Computed values

## gas-phase silylation reaction SiH3Cl + SiH4 → Si2H6 + HCl
ωB97X-D3(BJ) results
Si-Si distance (new bond in the first product): 2.33 Å
Si-Si Mayer bond order (new bond in the first product): 0.95
Hirshfeld charge of the reaction-site Si atom in the first product: 0.20 e
newly formed H–Cl bond distance in product 2: 1.28 Å
Mayer's bond order for the new hydrogen-chlorine bond in the second-listed product: 0.99

## vacant O site with NH introduced, near the interface of amorphous Al2O3 on amorphous InGaZn4O7, distance from interface 1 into the amorphous Al2O3: 0.1 Å
r2SCAN meta-GGA results
remark: one site in one model; a nearby site is lower; a lower state of another sort isn't counted; a lower structure may be missing; the passivant doesn't stay bonded at the defect; not checked against measurements
passivation reaction energy (negative if exothermic) exchanging atoms with N2 molecules and H2 molecules, Fermi level at mid-gap of amorphous InGaZn4O7: 0.31 eV
ΔE_rxn for passivation from NH3 releasing H2 (exothermic negative), at mid-gap EF of amorphous InGaZn4O7: 1.30 eV

## single Ru adatom on a 2-ML pseudomorphic Rh film on Ru(0001)
r2SCAN+rVV10 results
remark: this method missed its lab check on metal adatoms; the program warned about an electronic state; functionals disagree on its spin; the slab's magnetism may be an artefact; the added element's arrangement is assumed
ΔE_ads from the free atom (negative = exothermic): -4.833 eV

## corundum (Al2O3), Mg-F pair (Mg_Al–F_O), charge-state-specific ground-state geometry
r2SCAN meta-GGA results
remark: not checked against measurements
relaxation volume of the defect with charge 0: 4.7 Å³
biaxial strain coefficient of the formation energy, (001) plane, tensile strain positive, charge state q = 0: -121 meV/%
lowest slope of formation energy vs. tensile strain among defect orientations, uniaxial stress along [100], charge 0: -66 meV/%
strain sensitivity of the defect formation energy under [100] uniaxial tensile stress, signed maximum over orientations (q = 0): -19 meV/%